Calculated properties

Compound, Space group, Theory, Formation energy per atom [eV/atom]
Na2[B(OH)4]Cl, "P4/nmm, #129", r2SCAN meta-GGA, -1.71
InAsSe, "Pnma, #62", vdW-DF-cx, -0.28